LC-ωPBE-D3(BJ)/SMD//B3LYP-D4 predicts that the aqueous cleavage of the Si-Si bond of Si(SiH3)3-SiH3 (a cluster model of silicon) by acid hydrolysis with H3O⁺ (3 further explicit waters, etchant at 1 mol/L, dissociative path) (remark: this method missed its lab check; probably too high, as the hydronium must stay beside the bond) has a Gibbs free energy of association of the separated reactants into the reactant complex at 25 °C of 33.7 kJ mol⁻¹, a Gibbs energy of the first transition state relative to the separated reactants (Si-Si breaks and 2 H transfers, 25 °C) of 216.9 kJ/mol, a G_INT − ΣG(isolated reactants) at 25 °C for the bond-broken intermediate with the vacated site unoccupied of 184.5 kJ mol⁻¹, a Gibbs free energy of TS2 (Si–O bond formation with H transfer) relative to the separated reactants at 25 °C of 196.2 kJ mol⁻¹ and a relative free energy of the product complex (PC) at 25 °C, with the sum of the isolated reactants set to zero of 18.1 kJ mol⁻¹.
r2SCAN-D4/SMD//B3LYP-D4 predicts that Si–Cl cleavage through HF-assisted water attack on SiCl2(OH)-Cl in aqueous solution (3 further explicit waters, etchant at 1 mol/L, associative path) (remark: this method missed its lab check) has a Gibbs free energy of association of the separated reactants into the reactant complex at 25 °C of 9.4 kJ mol⁻¹.
PBE0-D3(BJ)/SMD//B3LYP-D4 predicts that the aqueous cleavage of the Si-O bond of Si(OH)3-OPO(OH)2 (a cluster model of phosphosilicate glass) by HO2⁻ (keeping its O-O bond) (3 further explicit waters, etchant at 1 mol/L, associative path) (remark: this method missed its lab check) has a Gibbs free energy of association of the separated reactants into the reactant complex at 25 °C of -98.5 kJ mol⁻¹, a G(TS1) − ΣG(isolated reactants) at 25 °C (Si–O bond formation and 2 H transfers) of -33.0 kJ mol⁻¹, a free energy of the adduct intermediate relative to the isolated reactants at 25 °C of -50.6 kJ mol⁻¹, a ΔG of TS2 vs. separated reactants (Si–O cleavage, 25 °C) of -39.0 kJ mol⁻¹ and a relative free energy of the product complex (PC) at 25 °C, with the sum of the isolated reactants set to zero of -77.0 kJ mol⁻¹.
r2SCAN-D4/SMD//B3LYP-D4 predicts that NH3-facilitated water attack on cluster-modeled SiGe (Ge(SiH3)3-SiH3) with Ge-Si bond rupture in an aqueous medium (3 further explicit waters, etchant at 1 mol/L, direct path with no adduct) (remark: this method missed its lab check) has a Gibbs free energy of association of the separated reactants into the reactant complex at 25 °C of 32.2 kJ mol⁻¹, a free energy of TS1 (forming Ge-O, breaking Ge-Si) relative to isolated reactants at 25 °C of 173.0 kJ mol⁻¹, a Gibbs energy with respect to the infinitely separated reactants of the intermediate with the bond cleaved and a new group attached to the centre at 25 °C of 152.8 kJ mol⁻¹, a G(TS2) − G(separated reactants) for H transfer at 25 °C of 149.4 kJ mol⁻¹ and a relative free energy of the product complex (PC) at 25 °C, with the sum of the isolated reactants set to zero of 52.7 kJ mol⁻¹.
PBE0-D3(BJ)/SMD//B3LYP-D4 predicts that H3PO4-mediated Zr–O bond scission in the ZrO2 model cluster Zr(OH)3-OZr(OH)3 in water (1 further explicit water, etchant at 1 mol/L, a path on which the metal first binds the new group) (remark: this method missed its lab check; includes the metal's uptake of water; the metal may hold too few waters; forms with a further bridge, which can be much lower, were left out) has a Gibbs free energy of association of the separated reactants into the reactant complex at 25 °C of -44.8 kJ mol⁻¹, a free energy of intermediate 1 (bond not yet cleaved, new ligand other than water bound to the metal) at 25 °C with respect to the separated reactants of -80.7 kJ mol⁻¹, a G(TS2) − G(separated reactants) for H transfer at 25 °C of -63.6 kJ mol⁻¹, a relative free energy of the bond-intact second intermediate bearing a new non-aqua ligand on the metal (25 °C, sum of isolated reactants set to zero) of -80.2 kJ mol⁻¹, a relative Gibbs energy of the third transition state (Zr-O bond formation, 25 °C, separated reactants = 0) of -60.3 kJ mol⁻¹ and a ΔG(separated reactants → Int3, 25 °C) with the bond unbroken and a new metal-bound group other than H₂O of -92.8 kJ mol⁻¹.
r2SCAN-D4/SMD//B3LYP-D4 gives the aqueous oxidation of the Si-H bond of Si(OSiH3)(SiH3)2-H (a cluster model of silicon's native oxide) by H2O2 with NH3 (3 further explicit waters, etchant at 1 mol/L, its parts already together, multistep oxidation) (remark: this method missed its lab check) a Gibbs free energy of association of the separated reactants into the reactant complex at 25 °C of 29.2 kJ mol⁻¹, a G_rel of the Si–O bond-forming, H-transfer transition state TS1 (25 °C, zero at separated reactants) of 27.8 kJ mol⁻¹, a free energy of the adduct intermediate relative to the isolated reactants at 25 °C of 23.0 kJ mol⁻¹, a Gibbs free energy of TS2 (H–O formation, Si–H and O–O cleavage, H transfer) relative to the separated reactants at 25 °C of 32.1 kJ mol⁻¹ and a relative free energy of the product complex (PC) at 25 °C, with the sum of the isolated reactants set to zero of -420.7 kJ mol⁻¹.
ωB97M-V/C-PCM//B3LYP-D4 gives the aqueous cleavage of the Ga-N bond of GaF2(H2O)-NHGa(OH)2(H2O) (a cluster model of GaN) by H2O2 (keeping its O-O bond) (3 further explicit waters, etchant at 1 mol/L, a path on which the metal first binds the new group) (remark: this method missed its lab check; includes the metal's uptake of water; the metal may hold too few waters; forms with a further bridge, which can be much lower, were left out) a Gibbs free energy of association of the separated reactants into the reactant complex at 25 °C of -12.3 kJ mol⁻¹, a Gibbs energy of the first transition state relative to the separated reactants (2 Ga-O bonds form and H transfer, 25 °C) of 19.4 kJ/mol, a free energy at 25 °C of the intermediate with the bond unbroken and a new non-aqua ligand on the metal centre, relative to the isolated reactants of 3.1 kJ mol⁻¹, a ΔG of TS2 vs. separated reactants (Ga–N cleavage, 25 °C) of 58.5 kJ mol⁻¹ and a relative free energy of the product complex (PC) at 25 °C, with the sum of the isolated reactants set to zero of -20.7 kJ mol⁻¹.
LC-ωPBE-D3(BJ)/SMD//B3LYP-D4 predicts that Si–Cl cleavage through HF-assisted water attack on Si(OH)3-Cl in aqueous solution (3 further explicit waters, etchant at 1 mol/L, direct path with no adduct) (remark: this method missed its lab check) has a Gibbs free energy of association of the separated reactants into the reactant complex at 25 °C of 23.0 kJ mol⁻¹.